formula  space group  method  result
Be2Ge2AsP3  C2  Boltzmann equation in the hybrid HSE06  share of the lattice thermal conductivity that is tunnelling between modes at 300 K by the Boltzmann equation in HSE06 0.08 %; ratio of the best direction's lattice thermal conductivity to the worst's at 300 K by the Boltzmann equation in HSE06 1.11; lattice thermal conductivity in its worst direction at 300 K by the Boltzmann equation in HSE06 53.24 W/(m K); mean width of the phonons, as a share of their frequency, at 300 K by the Boltzmann equation in HSE06 0.25 %; mean lattice thermal conductivity in HSE06 at 300 K 55.72 W/(m K)
BaPd2SbAs  I4/mmm  r2SCAN meta-GGA  net moment 0.00 μB per atom
trigonal NaCaBiF6  P3  HSE06 hybrid DFT  calculated least direct gap 6.98 eV
RhBe  Pm-3m  DFT (PBEsol)  net moment 0.00 μB per atom